{"formula": "gallium mononitride", "case": "interstitial Ag (Ag_i), charge +2, spin 1/2, about Cs symmetry, nucleus: Ga with 4 N at 1.90 to 2.01 Å and 1 Ag at 2.57 Å, 2.01 Å from the atom with the most spin, mean of 2 alike", "xc": "DD-PBE0 on HSE06 geometries", "remark": "the isotropic part lacks core polarization", "isotropic ⁶⁹Ga hyperfine coupling a [MHz]": -73.3, "axial ⁶⁹Ga hyperfine coupling b (A∥ = a + 2b) [MHz]": -1.40}
{"formula": "β-gallium sesquioxide", "sg": "C2/m, #12", "case": "N–Li defect pair (NO–LiGa), charge +2, spin 1/2, on the Ga site with 4 O at a mean 1.84 Å and the O site with 3 Ga at a mean 1.87 Å, about C1 symmetry, nucleus: Ga with 4 O at 1.83 to 1.88 Å, 5.49 Å from the atom with the most spin", "xc": "DD-PBE0 on HSE06 geometries", "remark": "the isotropic part lacks core polarization", "isotropic ⁶⁹Ga hyperfine coupling a [MHz]": 5.49, "axial ⁶⁹Ga hyperfine coupling b (A∥ = a + 2b) [MHz]": 0.49}